Calculated properties

compound  symmetry  system  theory  remark  result
CH3CH(CH3)OH* → CH3C(CH3)OH* + H* on Ru(0001) precovered with 2.9 PF3/nm²  -  1.02 nm² of surface per periodic cell  harmonic transition-state theory on rev-vdW-DF2  this method missed its lab check on clean surfaces' barriers; may be too fast, as any rise to the separated fragments isn't counted  log10 kf(200 °C) in s⁻¹ 4.9; log10 kf(300 °C) in s⁻¹ 6.2; log10 kf(400 °C) in s⁻¹ 7.1
In2O3 (Ia-3) with B on 3.12% of the In sites (9.5×10²⁰ cm⁻³)  -  periodic array of neutral dopants, site beside 6 O, at the undoped r2SCAN lattice, site symmetry 1, no spin-orbit coupling  HSE06 on r²SCAN geometries  not checked against measurements; another form is close in energy, and other methods may prefer it; other states lie between the host-like edges  calculated eigenvalue gap between occupied and empty bands of the doped system on the k-mesh used 2.320 eV
reactant complex of the gas-phase abstraction Rh(C2H4)2(acac) + Br → Rh(CH3C(O)CHC(CH2)O)(C2H4)2 + HBr  -  doublet; acac: acetylacetonate  ωB97X-D3(BJ)  -  ΔS with respect to the free reactants at 298 K and 1 bar -121.0 J/(mol K); length of the extra rhodium-bromine bond connecting the two reaction partners 2.58 angstrom; Rh–Br Mayer BO (additional inter-reactant bond) 0.86; sum of Hirshfeld atomic charges Σq over the fragment from reactant 1 0.36 e; total spin population on the atoms of the first reactant 0.76
Si0.5Ge0.5(100)-(2×1):Cl (one Cl per dimer atom)  -  etch step (*Si)SiCl3 + *Ge-Cl → *Si-*Ge + SiCl4(g), where the two that stay were already bonded before the step (SiCl4 leaving, with a neighbour's Cl; once the site has reacted with 2 Cl2), at the Si initially coordinated to three Cl (2.05, 2.05, 2.06 Å) and one Si (2.46 Å), cleavage of its 2.46 Å bond, 1.22 nm² surface cell  r²SCAN+rVV10  not checked against measurements; includes the strain of a crowded layer; may include the relief of strain in an etched pit; one random arrangement of the alloy  energy change to the adsorbed products prior to desorption -0.69 eV
single Co adatom on Cu(111) with Pt in a quarter of its top layer  -  -  r²SCAN+rVV10  this method missed its lab check on metal adatoms; the added element's arrangement is assumed  adatom binding energy relative to the free atom (negative = bound) -3.176 eV
NH2/NH-terminated β-Si3N4(0001) (6.0 NH2 nm⁻², 6.0 NH nm⁻²)  -  band of the free N-H stretch of hydrogen-bonded NH2 bonded to Hf and Si (the lower in wavenumber of 2 such; one mode per cell) at the reacting site after the step N-HfCl(NH2)2* + NH3 → N-Hf(NH2)3* + HCl (earlier: HfCl4 binds at N-H and loses Cl as HCl, then NH3 replaces the grafted group's Cl with NH2, releasing HCl (twice)), cell covering 1.5 square nanometres  rev-vdW-DF2  such values missed their lab check in r2SCAN+rVV10; the product may have lower forms  ω_harm 3365 cm⁻¹
α-cristobalite SiO2(101) with 4.9 single silanols per nm²  -  C atom (in C4H8O; bonded to 2 H and 2 C; one of 2 alike) of reacted butanal (turned into C4H9O2 (with OH from the slab, on Si)), coverage 0.61 per nm²  HSE06 ΔSCF on r²SCAN+rVV10 geometries  not checked against measurements; other products may be lower  core-level C 1s binding-energy shift (relative to C bonded to 2 H and 2 C in gaseous butanal, a mean over 2 such atoms) -0.88 eV
gaseous Ga(acac)3  -  name: tris(acetylacetonato)gallium  binary-encounter-Bethe (BEB) theory on G0W0 levels//ωB97X-D3(BJ)  not checked against measurements  electron energy E_max at peak ionization cross section 80 eV
hydroxylated monoclinic HfO2(-111), with 2.3 terminal OH and 2.3 bridging OH per nm²  -  band of the antisymmetric Ti-Cl stretch of Cl bonded to Hf and Ti (mixed with the antisymmetric Hf-O stretch of OH bonded to two Hf; one mode per cell) at the reacting site after the step O-H* + TiCl4 → O-TiCl3* + HCl, 1.3 nm² cell  r²SCAN+rVV10  such values missed their lab check in r2SCAN+rVV10; the product may have lower forms; less sure, as it couples to atoms that were held  ω_harm 402 cm⁻¹; ν̃_harm with H replaced by ²H 402 cm⁻¹
beta-Ga2O3  C2/m  Au on Ga's site, charge -1, spin 1/2, on the Ga site with 6 O at a mean 2.00 Å, about C1 symmetry, nucleus: Ga with 4 O at 1.80 to 1.86 Å, 3.37 Å from the atom with the most spin  HSE06  the isotropic part lacks core polarization  A_iso(⁶⁹Ga) 14.0 MHz; axial hyperfine coupling constant b of ⁶⁹Ga (with A∥ = a + 2b) 2.09 MHz
wurtzite aluminum nitride  P63mc  pair made of a silicon-for-aluminum substitution and a calcium-for-aluminum substitution (SiAl–CaAl), charge +1, C1 symmetry, local vibrational mode: the only one, mainly a stretch of N-Si  RPBE at r²SCAN's lattice  may lie within the host's longitudinal optical band  harmonic vibrational wavenumber 905 cm⁻¹
one H2 molecule on free-standing graphene with a four-atom hole (one C and its three neighbours)  -  at the maximum of the minimum-energy path through the sheet  r²SCAN+rVV10  -  pore expansion ⟨Δr∥⟩ (mean in-plane displacement of the nearest atoms, positive away from the guest) 0.02 angstrom; maximum displacement of the membrane atoms 0.03 angstrom; sheet distortion energy ΔE_dist 0.03 eV
alpha-alumina  R-3c  pair made of a gallium-for-aluminum substitution and a carbon-for-oxygen substitution (GaAl–CO), charge 0, spin 1, about C1 symmetry, nucleus: O with 4 Al at 1.86 to 1.99 Å, 2.73 Å from the atom with the most spin, mean of 2 alike  r²SCAN on HSE06 geometries  -  ¹⁷O quadrupole coupling constant 2.14 MHz; local spin population from Voronoi analysis 0.043 electrons
a free-standing (001) film of 6 cation layers cut from monoclinic (P21/c) ZrO2  -  2×1 cell, bare, doped with 1 Si for Zr per 54 Å² cell, dopants in the second cation layer  r²SCAN on r²SCAN+rVV10 geometries  the same calculation in r2SCAN+rVV10 missed its lab check; the doped film is only metastable with the dopants in the middle  silicon segregation energy ΔE_seg (zero at the film center, negative = more stable) -0.473 eV per Si
tetragonal PbZr0.5Ti0.5O3(001) thin film (space group P4mm) with rhodium (001) top and bottom electrodes shorted together  -  17 cation planes thick, ending in PbO, ordered alloy, fcc Rh strained to fit the film, single domain, planes counted from the interface that the polarization points away from  r²SCAN+rVV10  not checked against measurements; the electrode is strained by up to 6.0%; an interface reacted  out-of-plane polar cation–anion displacement in cation layer 1 0.91 angstrom; out-of-plane polar cation–anion displacement in cation layer 2 0.40 angstrom; out-of-plane polar cation–anion displacement in cation layer 3 0.47 angstrom; out-of-plane polar cation–anion displacement in cation layer 4 0.36 angstrom; out-of-plane polar cation–anion displacement in cation layer 5 0.49 angstrom; out-of-plane polar cation–anion displacement in cation layer 6 0.36 angstrom
reaction Rh(C2H4)2(Cp)* → Rh(C2H4)(Cp)* + C2H4* on Rh(111) precovered with 7.6 CO per nm²  -  1.57 nm² of surface per periodic cell  r²SCAN+rVV10//rev-vdW-DF2  the same calculation in rev-vdW-DF2 missed its lab check on clean surfaces' barriers; any barrier to entering the layer is left out; the slab's lower magnetic state isn't used  ETS − E(gas-phase reactant) -0.35 eV